Ba2 O1 S3 Ti1 (space group Immm) was studied in r2SCAN, where its lowest optical phonon at the zone centre (negative if imaginary) equals -430.1 cm⁻¹. Within SevenNet-l3i5 (machine-learned potential), the calcium zinc oxide Ca2ZnO3 (space group Immm) is found to have a lowest optical phonon at the zone centre (negative if imaginary) of -113.0 cm⁻¹. ordered Ga0.6Al0.4As0.6P0.4 (space group Cm) (shear strain of +1.5% between the [001] and [010] directions) was studied in HSE06, where its lowest optical phonon at the zone centre (negative if imaginary) equals 74.72 cm⁻¹. Sr4Sb2O (space group I4mm) was studied in PBEsol, where its lowest optical phonon at the zone centre (negative if imaginary) equals 67.78 cm⁻¹. Within r2SCAN+D3(BJ), Hf2 S2 Se4 Sn1 (space group P3m1) (under biaxial strain of -1.5% in the (0001) plane) is found to have a lowest optical phonon at the zone centre (negative if imaginary) of 17.58 cm⁻¹. Within PET-MAD-S 1.6 (machine-learned potential), Ge1 Sc2 Se4 (space group C2/m) is found to have a lowest optical phonon at the zone centre (negative if imaginary) of 43.91 cm⁻¹. Within PBEsol, W4AuSnC2 (space group P-6m2) is found to have a lowest optical phonon at the zone centre (negative if imaginary) of 20.88 cm⁻¹. the Pt-Ni compound Pt7Ni2 (space group P-31m) (under biaxial strain of +2.4% in the (11-20) plane) was studied in PBEsol, where its lowest optical phonon at the zone centre (negative if imaginary) equals 57.74 cm⁻¹. the Ca-Ni-Zn-Al compound CaNi3ZnAl (space group P2/m) was studied in PBEsol, where its lowest optical phonon at the zone centre (negative if imaginary) equals 118.7 cm⁻¹. Within r2SCAN, N1 O3 Sr2 Ta1 (space group Cmcm) is found to have a lowest optical phonon at the zone centre (negative if imaginary) of -62.16 cm⁻¹, a mean electronic relative permittivity of 5.049 and a long-wavelength refractive index (mean over directions) of 2.247. Within PBEsol, 15R-ZnS (space group R3m) (-1.5% uniaxial strain along [1-100]) is found to have a lowest optical phonon at the zone centre (negative if imaginary) of 47.48 cm⁻¹, a mean electronic relative permittivity of 6.043 and a long-wavelength refractive index (mean over directions) of 2.458. In the lab, unstrained ZnS (cubic, F-43m) shows an electronic permittivity of 5.13 and a refractive index of 2.36 (polycrystal, at 600 nm, CVD, hot isostatically pressed, multispectral grade). As2 B3 Ga1 Sb2 (space group Cm) was studied in r2SCAN, where its lowest optical phonon at the zone centre (negative if imaginary) equals 50.50 cm⁻¹.